Within DFT (PBEsol), V2CoC [R3m, rhombohedral] (using the V2IrC cell parameters) is found to have a density of states within about 0.2 eV of the Fermi level of 0.899 states/eV per atom, a mean Fermi velocity of 2.082 10⁵ m/s, a spin polarisation near the Fermi level of -5.03 % and a largest spin moment on one atom of 0.861 μB. Cu3Al [Imm2, orthorhombic] was studied in SOGGA, where its density of states within about 0.2 eV of the Fermi level equals 0.291 states/eV per atom and its mean Fermi velocity equals 8.848 10⁵ m/s. TaZrSi4 [Cm, monoclinic] was studied in HSE06 hybrid DFT, where its density of states within about 0.2 eV of the Fermi level equals 0.368 states/eV per atom. MoNi3Al2 [P4/mmm, tetragonal] was studied in rSCAN, where its density of states within about 0.2 eV of the Fermi level equals 0.635 states/eV per atom. Within optPBE-vdW, Mo4VRu [P4/mmm, tetragonal] is found to have a density of states within about 0.2 eV of the Fermi level of 0.987 states/eV per atom. Au3Cu [Pm-3m, cubic] ((110)-plane biaxial strain: +2%, cell clamped out of plane) was studied in mBEEF (remark: doubtful: the k-mesh, or the interpolation on it, may be too coarse), where its density of states within about 0.2 eV of the Fermi level equals 0.319 states/eV per atom and its mean Fermi velocity equals 8.542 10⁵ m/s. Within HSE06 hybrid DFT, SrLaIr [Cmcm, orthorhombic] is found to have a density of states within about 0.2 eV of the Fermi level of 0.627 states/eV per atom. Within LDA+SOC, Ti2IrAg [P4/mmm] (on the lattice of Sc2IrAg) is found to have a density of states within about 0.2 eV of the Fermi level of 1.220 states/eV per atom and a mean Fermi velocity of 2.262 10⁵ m/s.